Calculated properties

At the optB88-vdW//rev-vdW-DF2 level, MoI4 on the Si-terminated (112) surface of tetragonal MoSi2 bearing 6.5 CH3 species per nm² (in-plane cell area 1.24 nm²) (remark: the same calculation in rev-vdW-DF2 missed its lab check on clean surfaces; the surface itself rearranges; an adsorbed state may be short-lived; it may split as it lands; the layer has a lower arrangement that the search missed; may include a further rebuilding of the surface; it binds differently on the clean surface) shows a ΔΔE_ads vs. clean surface (positive = weaker binding) of 2.72 eV.
At the r2SCAN molecular dynamics level, the recoil ejection of Al2Cl5 from the surface of hydroxylated α-Al2O3(0001), with 15.3 bridging OH per nm², then modified (OH replaced by Cl: 15.3 per nm²) (simulated at 0 K in a 1.37 nm² cell, one trajectory: Al2Cl5 (2 Al-Cl bonds to the surface, Al 1.71 Å below the highest atom) kicked as a whole along the outward normal with 3.395 eV, the departing fragment being the kicked atoms plus any ligands held on them, less any that have broken away) shows a rise of the departing fragment at a time of 764.02 fs of 6.50 Å.
According to r2SCAN-D4//ωB97X-D3(BJ), the product complex of the gas-phase ligand exchange Ni(CH2CHCH2)Cp + SiCl4 → NiCpCl + SiCl3CH2CHCH2 (singlet) (remark: not checked against measurements) has an enthalpy at 298 K with respect to the infinitely separated reactants of -30.2 kJ mol⁻¹.
According to GGA-PBEsol, the band of the antisymmetric deformation of CH3 bonded to N (4 modes per cell) at the reacting site after the step Si-H* + Mo(NtBu)2(NMe2)2 → Si-Mo(NtBu)2(NMe2)* + HNMe2 on H–Si(100)(2×1) with one Si–H bond per dimer atom (in-plane cell area of 1.2 nm²) (remark: not checked against measurements; the product may have lower forms; rough, from few k-points) has an in-plane infrared intensity Ix + Iy per cell of 31 km/mol.